According to hybrid DFT (HSE06), CaZrO3 in R-3 has a calculated lowest direct bandgap of 6.596 eV. According to r2SCAN+SOC, a Mg$_\text{Zn}$ center (6-fold site) in intermetallic ScZn$_2$ in #194 (1-in-24 replacement) (remark: doubtful: it includes the strain energy of another functional's geometry) has a substitution energy of 0.71 eV. At the DFT (LDA) level, Ti substituting for Zr in ZrFe2 in I41/amd (under -1.5% of biaxial strain in the (001) plane, 1 in 8) (remark: doubtful: it includes the strain energy of another functional's geometry) shows a substitution energy of 0.00 eV. According to DFT (r2SCAN), BiCs$_3$Se$_8$Y$_3$Zn$_3$ in #1 (short dopant–dopant distance) has a minimum Bi–Bi separation of 3.143 Å. At the PET-OMAD-S (machine-learned potential) level, a (001)-oriented intermetallic Pt$_2$Pd$_5$ surface in #12 (6.1 Å thick) shows a γ$_{surf}$ of 1.88 J/m^2. At the DFT (LDA) level, InGaS2 in P21/m shows a calculated lowest direct bandgap of 1.216 eV. At the DFT (r2SCAN) level, a P$_\text{N}$ center in Li$_2$UN$_2$ (lithium uranium nitride) in #164 (1-in-18 replacement) shows a substitution energy of 1.51 eV. At the SCAN+rVV10 level, a Sr$_\text{Y}^{0}$ center in intermetallic Sr$_3$Mg$_4$Y in #123 (32-atom cell, μ$_i$ = μ$_i$(pure element)) (remark: doubtful: it includes the strain energy of another functional's geometry) shows a ΔE$_f$ of 0.12 eV. According to PET-OMat-S (machine-learned potential), HgSeTe$_4$Zn$_4$ in #8 has an atomic volume of 29.7 Å3/atom. At the DFT-PBEsol level, a Cd$_\text{Al}$ center in Al in #139 (1-in-36 replacement) shows a substitution energy of 0.48 eV. According to DFT-PBEsol, the (001) surface of PuSb in Fm-3m (6.2 Å film) has a work function φ of 4.52 eV. According to DFT (r2SCAN), a (100)-oriented intermetallic Sr$_2$In$_2$Al surface in #12 (10.4 Å thick) has a density of states within about 0.2 eV of the Fermi energy of 0.811 states/eV per atom. According to TM, a (010)-oriented intermetallic Au$_8$Ag$_3$Al$_2$ surface in #65 (22.4 Å thick) has a work function φ of 4.32 eV. At the hybrid DFT (HSE06) level, CsAlSe$_2$ (cesium aluminum selenide) in #40 shows a calculated band gap of 3.62 eV. At the MACE-MPA-0 (machine-learned potential) level, ordered Zn$_{0.5}$Cd$_{0.5}$Se$_2$ in #14 shows a formation energy from the elements of -0.34 eV atom⁻¹. At the DFT (r2SCAN) level, Zn substituting for Ga (site 2 of 2) in BaGa4O7 in Pmn21 (1 in 16) shows a total magnetization of the cell of 1 μB and a highest spin magnetic moment among all atomic sites of 0.301 μB.